According to DFT-LDA, Ga2AsSb (space group R-3m) (cell parameters taken from Al2AsSb) has an electronic density of states near the Fermi level (within about 0.2 eV) of 0.441 states/eV per atom and a Fermi velocity averaged over the Fermi surface of 9.942 10⁵ m/s.
At the DFT-LDA level, In3CuP2Se2 (space group P-4m2) shows a softest optical mode frequency at q = 0 (negative if unstable) of 48.01 1/cm.
According to DFT (PBEsol), CsRhTe2 (space group R-3m) (remark: without LO-TO splitting) has a maximum zone-center phonon frequency (no LO-TO splitting) of 196 1/cm.
At the RPA@r2SCAN level, Hf2YN3 (space group P-3m1) shows an enthalpy of formation of -1.8 eV/atom.
At the DFT-LDA level, RuTiAl (space group I4mm) (remark: doubtful: it includes the strain energy of another functional's geometry) shows a mixing enthalpy with respect to I4/mmm RuAl2 and I4/mmm RuTi2 of 11.48 meV atom⁻¹.
According to DFT (PBEsol), Ti3La (space group Cmmm) has a bulk modulus K of 78 GPa.
According to DSH, zinc-blende BeS (space group F-43m) (+1.5% biaxial strain in the (110) plane, other dimensions held) has a calculated smallest direct gap of 7.126 eV.
According to GAM, ZnMg3Cd2S6 (space group Cm) has an enthalpy of formation of -0.8 eV/atom.
According to DFT (PBEsol), Ni2AlCu3O6 (space group C2/m) (remark: doubtful: it relaxed to a cell whose proportions differ from the given one's by over 8%) has an electronic density of states near the Fermi level (within about 0.4 eV) of 0.380 states/eV per atom, a spin polarization near the Fermi level of 80.77 %, a Hill shear modulus of 51.63 GPa, a Young's modulus (Voigt–Reuss–Hill average) of 141.3 GPa, a max. Γ phonon freq. (computed cell) of 685.2 1/cm and a largest on-site spin moment of 0.806 μB.
At the DFT-LDA level, MgLiSc4 (space group P-1) (remark: doubtful: the cells may differ in a second way, such as a distortion that only some of them made, so their differences needn't come from the stated change) shows an electronic density of states near the Fermi level (within about 0.4 eV) of 1.298 states/eV per atom.
According to PET-MAD-S 1.6 (machine-learned potential), Ti2InS (space group R3m) has a C44 of 65.48 GPa, a Poisson's ratio (Voigt–Reuss–Hill average) of 0.283, a longitudinal sound speed in the polycrystalline material of 5.636 km/s, a transverse elastic wave velocity in the polycrystal of 3.101 km/s and a Debye temperature from elastic constants of 395.4 K.
At the DFT (PBEsol) level, Zr2Nb2Pd (space group I4/mmm) shows a mean atomic volume of 18 A^3/atom.
At the HSE06+D3 level, Ga2SeS (space group C2/m) shows a lattice parameter a of 16.29 angstrom, a unit-cell edge length b of 3.681 angstrom, a unit-cell parameter c of 6.368 angstrom, a crystal density of 4.387 g/cm^3, an average nearest-neighbor distance of 2.365 angstrom and a β (conventional cell) of 96.82 °.
According to HSE06 hybrid DFT, CdSc2O4 (space group R3m) has a mean atomic volume of 13 A^3/atom.
According to r2SCAN meta-GGA, MgAgBO3 (space group P-1) has a softest optical mode frequency at q = 0 (negative if unstable) of 77.13 1/cm, a relative permittivity εr (electronic contribution, averaged over directions) of 3.580 and an orientationally averaged refractive index in the long-wavelength limit of 1.892.
At the DFT (PBEsol) level, InBN2 (space group P-4m2) (+0.75% biaxial strain in the (110) plane) (remark: without LO-TO splitting) shows a maximum zone-center phonon frequency (no LO-TO splitting) of 876 1/cm.
At the r2SCAN meta-GGA level, Cr4Ti4C3N (space group I4mm) shows a mean atomic volume of 11 A^3/atom.
According to DFT (PBEsol), MgLaAg2Cu2 (space group P-3m1) (on the lattice of MgLaAg2Zn2) has an electronic density of states near the Fermi level (within about 0.2 eV) of 0.421 states/eV per atom.
At the r2SCAN meta-GGA level, Ir2Sc3YMg4 (space group Amm2) (ε_biax = -2.25% in the (010) plane, all other strains zero) shows a calculated band gap Eg of 0.0 eV.
At the AM05 level, TlRbS (space group R3m) shows a relative permittivity εr (electronic contribution, averaged over directions) of 5.463 and an orientationally averaged refractive index in the long-wavelength limit of 2.337.
At the HSE06 hybrid DFT level, BSi2P (space group I-42d) (at p = 4 GPa) shows a lattice parameter a of 4.909 angstrom, a unit-cell parameter c of 9.749 angstrom, a crystal density of 2.769 g/cm^3, an average nearest-neighbor distance of 2.060 angstrom, a minimum distance from B to its nearest neighbors of 1.990 angstrom and a distance from boron to the furthest atom in its first coordination sphere of 1.990 angstrom.
According to r2SCAN meta-GGA, SnAgAuPd (space group I-4m2) has an electronic density of states near the Fermi level (within about 0.2 eV) of 0.342 states/eV per atom and a Fermi velocity averaged over the Fermi surface of 10.04 10⁵ m/s.
At the r2SCAN meta-GGA level, B3P2Sb (space group P3m1) ((0001) plane strained biaxially by -1%) (remark: without LO-TO splitting) shows a maximum zone-center phonon frequency (no LO-TO splitting) of 810 1/cm.
At the BEEF-vdW level, Au5Ag3V2 (space group Amm2) (remark: doubtful: the cells may be in different spin or electronic states, so their differences needn't come from the stated change) shows an electronic density of states near the Fermi level (within about 0.4 eV) of 0.696 states/eV per atom.